Within r2SCAN, a (011) slab of Ti₅Pb₃ (Cmcm, orthorhombic) is found to have a WF of 3.96 eV.